crystal, symmetry, case, theory, remark, result
Sn₂InPd₈, Immm, -, PET-OMat-S (machine-learned potential), -, arithmetic mean of the Voigt and Reuss shear moduli 41.78 GPa; isotropic Young's modulus in the Voigt–Reuss–Hill (VRH) scheme 113.3 GPa; Voigt-Reuss-Hill Poisson ratio ν_VRH 0.356; polycrystalline longitudinal sound velocity 4.218 km s⁻¹; S-wave velocity of the polycrystalline material 1.994 km s⁻¹; elastic Debye temperature θD 258.3 K
NbCu₂KSe₄, Pm, "As replacing Se (As_Se) (next to 1 Cu and 1 Nb), 1 in 16", DFT-HSE06, -, "a-axis lattice constant 5.726 Å; lattice parameter b 7.879 Å; c 10.03 Å; ⟨dNN⟩ (dopant site, 2-fold coordination) 2.421 Å; volume change per atom 0.101 %"
SrMg2Ir2, I4/mmm, "(100) surface, 6.5 Å film", DFT-PBEsol, -, vacuum work function 4.00 eV
Ga₂Rh₄Mg₅, P1̄, "neutral Rh vacancy defect (Vac_Rh) (11-fold site), 33-atom cell", r2SCAN+D3(BJ), -, N(E) within ~0.4 eV of EF 0.274 states/eV per atom
Ga₈P₆AsSb, Amm2, "neutral Ga vacancy defect (Vac_Ga) (next to 3 P and 1 Sb), 32-atom cell, from the pure elements", DFT-r2SCAN, -, formation energy 3.24 eV
PtCa₂Ge₃, P6/mmm, -, HSEsol, -, N(E) within ~0.4 eV of EF 0.202 states/eV per atom
BiSb₃SeTe₅, Cm, "ultrathin sheet, 2 layers", rev-vdW-DF2, -, direction-averaged hole mass mh (harmonic mean) 0.238 m_e
GaIn₅TeSe₅, P3m1, -, evGW0@r2SCAN, -, computed largest spacing between adjacent energy levels near the Fermi level 1.257 eV; computed ε(lowest unoccupied) − ε(highest occupied) 1.257 eV
Mo₂W₃Nb, P4/mmm, "Mn replacing W (Mn_W) (next to 8 W), 1 in 12", DFT-r2SCAN, -, "a-axis lattice constant 3.173 Å; c 9.541 Å; ⟨dNN⟩ (dopant site, 8-fold coordination) 2.747 Å; volume change per atom -0.630 %"
ZrAg₂K₂S₄, C2, -, DFT-HSE06, -, computed largest spacing between adjacent energy levels near the Fermi level 2.909 eV; computed ε(lowest unoccupied) − ε(highest occupied) 2.909 eV
Au₃SrSi₂(100) slab, C2/m, 7.3 Å film, rev-vdW-DF2, doubtful: it includes the strain energy of another functional's geometry, γ_surf 0.91 J/m^2
SnTiS₄, P3m1, "neutral Sn vacancy defect (Vac_Sn) (site 2 of 2), 36-atom cell, from the pure elements", N12, doubtful: it includes the strain energy of another functional's geometry, formation energy 6.33 eV
FeSc₃C₃, Cmcm, "Os replacing Fe (Os_Fe), 1 in 4", DFT-HSE06, -, N(E) within ~0.4 eV of EF 0.204 states/eV per atom; spin polarization near the Fermi level 31.07 %; net μ_spin per cell 9.861 μB; largest single-site spin moment (m_max) 2.946 μB
In₃ZnBa, I4mm, "Al replacing Zn (Al_Zn), 1 in 5", r2SCAN+D3(BJ), -, N(E) within ~0.4 eV of EF 0.316 states/eV per atom
ZrHfCSb, P3̄m1, "neutral C self-interstitial (Cᵢ), 32-atom cell, from the pure elements", DFT-HSE06, doubtful: it includes the strain energy of another functional's geometry, formation energy 2.11 eV
Ti₆ZrGe₄(0001) slab, R3̄m, 7.0 Å film, DFT-r2SCAN, -, vacuum work function 4.60 eV